bare TiN(100), reaction [C5H7O2]* + Ru(chd)(CO)3 → [C5H7O2]Ru(chd)(CO)2* + CO (Ru(chd)(CO)3 = tricarbonyl(1,3-cyclohexadiene)ruthenium) at a full inhibitor layer of acetylacetone (enol) (bound by Hacac → C5H7O2* + ½ H2; 3.4 per nm²), 1.78 nm² cell
functional: r²SCAN+rVV10
remark: not checked against measurements; a structure isn't fully relaxed; from a constrained structure, not a true saddle
transition-state energy (relative to the separated reactants): 5.08 eV

OH-terminated wz-CoO(0001), 5.7 bridge-bonded OH per nm², a model for cobalt's native oxide, reaction Ru(tmm)(CO)3 → C7H5O3Ru* + H* (by C-H scission, and then H2O leaves to the gas; Ru(tmm)(CO)3 = tricarbonyl(trimethylenemethane)ruthenium) at a full inhibitor layer of acetylacetone (enol) (bound by Hacac + OH* → C5H7O2* + H2O; 2.8 per nm²), 1.40 nm² cell
functional: rev-vdW-DF2//r²SCAN+rVV10
remark: not checked against measurements; this method nearly closes the oxide's gap
transition-state energy (relative to the separated reactants): 1.61 eV
activation barrier (from the adsorbed state): 2.13 eV
shift of the transition-state energy by the inhibitor (inhibited less uninhibited surface, each at its best site): 1.28 eV
reaction energy (from the separated reactants to the adsorbed products): 1.40 eV
reaction energy (from the separated reactants to the separated products): 2.22 eV

methylated amorphous SiO2 (a model of SiOCH), with 2.8 Si-CH3 and 1.4 OH per nm², reaction [C2H3O2]* + CoCp2 → C5H5* + [C2H3O2]Co(C5H5) (CoCp2 = bis(cyclopentadienyl)cobalt) at a full inhibitor layer of acetic acid (bound by AcOH + OH* → C2H3O2* + H2O; 0.7 per nm²), 1.45 nm² cell
functional: optB88-vdW//r²SCAN+rVV10
remark: not checked against measurements; a higher saddle may lie on the way; from a constrained structure, not a true saddle; its electronic state is in doubt; one patch of a glass that a learned potential made; the slab may have a lower form
transition-state energy (relative to the separated reactants): 2.11 eV
activation barrier (from the adsorbed state): 2.86 eV

a-Al2O3 with an OH site density of 7.2 sites/nm², reaction Mo(cht)(CO)3 → Mo(cht)(CO)2* + CO (Mo(cht)(CO)3 = tricarbonyl(cycloheptatriene)molybdenum) at a full inhibitor layer of (dimethylamino)trimethylsilane (bound by SiMe3(NMe2) + H* → SiC3H9* + C2H7N; 2.7 per nm²), less one molecule per cell,, 1.11 nm² cell
functional: rev-vdW-DF2//r²SCAN+rVV10
remark: not checked against measurements; an unconfirmed saddle; one patch of a glass that a learned potential made; the slab has a lower form
transition-state energy (relative to the separated reactants): 0.87 eV
activation barrier (from the adsorbed state): 1.70 eV
shift of the transition-state energy by the inhibitor (inhibited less uninhibited surface, each at its best site): 0.44 eV